Calculated properties

Na3CrNp2N6 in C2/m by r²SCAN -> chromium site moment 2.42 Bohr magnetons, neptunium site moment 1.28 Bohr magnetons
LaCeCuS4 in P21/m by r²SCAN -> cerium site moment 0.87 Bohr magnetons
Mg-Ni-Zn compound MgNi₂Zn in #225 by r²SCAN -> nickel site moment 0.22 Bohr magnetons
actinium copper plutonium nitride AcCuPu₂N₄ in #63 by r²SCAN -> copper site moment -0.06 Bohr magnetons, plutonium site moment 3.67 Bohr magnetons
Co5Rh in Amm2 by r²SCAN -> rhodium site moment 0.81 Bohr magnetons
cesium rubidium vanadium chloride Cs₂RbVCl₆ in #225 by r2SCAN+U+rVV10 -> vanadium site moment 1.74 Bohr magnetons
MoMn2GeN in P4/mmm by r²SCAN -> molybdenum site moment -0.03 Bohr magnetons
copper manganese selenide Cu₃Mn₃Se₈ in #166 by r²SCAN -> manganese site moment 3.55 Bohr magnetons
Rh-Pd-Pt compound Rh₄PdPt₅ in #123 by r²SCAN -> palladium site moment 0.32 Bohr magnetons
La-Nb-Sn compound LaNbSn in #129 by r²SCAN -> lanthanum site moment 0.24 Bohr magnetons, niobium site moment -0.03 Bohr magnetons
Co-Pd compound Co₅Pd in #12 by r²SCAN -> palladium site moment 0.31 Bohr magnetons
rubidium yttrium uranium telluride Rb₄Y₃UTe₈ in #166 by r2SCAN+rVV10 -> uranium site moment 2.81 Bohr magnetons
Hf-Mn-Sn compound Hf₆MnSn₂ in #189 by r²SCAN -> manganese site moment 2.63 Bohr magnetons
BaPdRuO6 in P312 by r²SCAN -> ruthenium site moment 1.03 Bohr magnetons
Rh-Pd-Zn compound RhPd₈Zn₂ in #12 by r²SCAN -> rhodium site moment 0.55 Bohr magnetons
InPu2F8 in Cm by r2SCAN+U -> plutonium site moment 4.03 Bohr magnetons
Fe2IrSi in F-43m by r²SCAN -> iridium site moment 0.29 Bohr magnetons, silicon site moment -0.05 Bohr magnetons
V₃SeI₃Br₄ in #1 by r2SCAN+U+rVV10 -> selenium site moment -0.11 Bohr magnetons
V-Mn-Rh compound VMn₂Rh in #123 by r²SCAN -> vanadium site moment -2.34 Bohr magnetons, manganese site moment 3.40 Bohr magnetons, rhodium site moment 0.35 Bohr magnetons
RbPuSeS in #160 by r2SCAN+rVV10 -> plutonium site moment 4.77 Bohr magnetons, selenium site moment -0.07 Bohr magnetons, sulfur site moment -0.06 Bohr magnetons
scandium tin germanide Sc₅SnGe₂ in #140 by r²SCAN -> tin site moment -0.04 Bohr magnetons
Sc3MgCo8 in R3m by r²SCAN -> magnesium site moment -0.10 Bohr magnetons
hafnium manganese silicide Hf₂Mn₃Si in #194 by r²SCAN -> hafnium site moment -0.29 Bohr magnetons
Rb3CeBr6 in P21/c by r2SCAN+U -> cerium site moment 1.01 Bohr magnetons
Ir-Fe-Ga compound Ir₂FeGa in #225 by r²SCAN -> iridium site moment 0.57 Bohr magnetons, iron site moment 3.40 Bohr magnetons
Ba-Mg-Cu-Zn compound Ba₂MgCuZn₂ in #72 by r²SCAN -> barium site moment 0.05 Bohr magnetons
Ni-Pt compound NiPt₂ in #62 by r²SCAN -> nickel site moment 1.15 Bohr magnetons
Ti-Cr-Co compound Ti₂CrCo in #225 by r²SCAN -> titanium site moment -0.56 Bohr magnetons, chromium site moment 2.44 Bohr magnetons, cobalt site moment 1.49 Bohr magnetons
K2CeUTe4 in P2/m by r2SCAN+rVV10 -> cerium site moment 1.05 Bohr magnetons, uranium site moment 2.81 Bohr magnetons
YScMg in I4mm by r²SCAN -> yttrium site moment 0.26 Bohr magnetons, scandium site moment 0.39 Bohr magnetons
Zr5PdZn4 in P4/mmm by r²SCAN -> palladium site moment 0.11 Bohr magnetons
Na3AgF6 in P21/c by r²SCAN -> silver site moment 0.96 Bohr magnetons